{"compound": "ZrCSi", "space_group": "#43", "system": "under an applied pressure of 1.5 GPa", "method": "DFT (PBE)", "V/N [Å³ per atom]": 14.2}
{"compound": "Rb₅Cl₄I", "space_group": "#123", "method": "DFT (PBE)", "V/N [Å³ per atom]": 39.4}